formula, symmetry, system, measured, theory, result
Ba2LuNbO6, Fm-3m, -, -, TASK, calculated smallest vertical gap minus fundamental gap at the TASK level 0.00 eV
scheelite-type CaMoO4, -, -, -, r2SCAN+U, net magnetic moment μ 0.00 μB/atom
α-TeO2, -, -, formation enthalpy = -1.118 eV/atom (298 K), r2SCAN+rVV10, heat of formation -1.12 eV/atom
Sr2YCu2GaO7, No. 46, -, -, PBEsol+DMFT at 600 K, "spectral weight on magnetic ions normalised to the total at the poorer edge of the DMFT energy gap, assigned 0 if there is no gap or a broad band sets it 67 %"
KNa7Al8Si8O32, P1, -, -, r²SCAN, atomic volume 12.9 Å³/atom
SrZnAsF, P4/nmm, -, -, HSE06, calculated minimum vertical gap between the valence and conduction bands 1.51 eV; calculated band gap with SOC 1.40 eV
Sm2Ru5Ga9, I4/mmm, (001) surface, -, r²SCAN, surface energy σ 1.55 J/m2
KYC8O8, No. 124, -, -, r²SCAN, D_calc 2.63 g/cm^3; E_hull (compound itself excluded from the hull) 336 meV atom⁻¹; energy of cohesion 6.10 eV/atom
Sr3Al2O6, No. 139, -, -, r²SCAN, net magnetic moment μ 0.00 μB/atom
K2Pb2Se3, No. 15, -, -, r2SCAN+rVV10, shear modulus μ 10 GPa; E-modulus 25 GPa
Li2MnV3O8, No. 146, (01-12)-oriented surface, -, r²SCAN, surface energy σ 0.77 J/m2
CuCrO2, No. 166, -, -, r2SCAN+U+rVV10, D_calc 5.66 g/cm^3; E_hull (compound itself excluded from the hull) -59 meV atom⁻¹
ZnTi3N2, P63/mmc, -, -, "PBEsol+DMFT at 600 K with a fixed double counting, paramagnetic", "DMFT-calculated electronic gap of the paramagnet 0.0 eV; mass enhancement m*/m from DFT+DMFT 1.18; linear specific-heat coefficient γ (DMFT, per f.u.) 6.0 mJ/(mol K²); largest instantaneous local magnetic moment along one axis from DMFT 1.55 μB; max. long-lived local moment m_z (DMFT, PM phase) 0.11 μB"
ReN2, No. 14, -, -, r²SCAN, net magnetic moment μ 0.00 μB/atom
Pr2CoC, No. 71, -, -, r²SCAN, atomic volume 23.6 Å³/atom
Li2SnN2, P-3m1, -, -, HSE06, calculated minimum vertical gap between the valence and conduction bands 3.44 eV